Simulation summary

Within optB88-vdW, LaTaNbCu2 (I-4m2) is found to have a density of states within about 0.2 eV of the Fermi level of 1.322 states/eV per atom.

Within LDA, NbVMn2 (Fm-3m) is found to have a density of states within about 0.2 eV of the Fermi level of 0.386 states/eV per atom, a shear modulus (Hill average) of 110.5 GPa, a Young's modulus (Hill average) of 290.9 GPa, an elastic constant C11 of 510.2 GPa, an elastic constant C12 of 141.1 GPa and an elastic constant C44 of 77.35 GPa.

PbC2Si5 (Cm) was studied in HSE06, where its density of states within about 0.2 eV of the Fermi level equals 0.224 states/eV per atom.

Ca2LaSi6 (P6/mmm) was studied in AM05+SOC (remark: doubtful), where its density of states within about 0.2 eV of the Fermi level equals 0.557 states/eV per atom.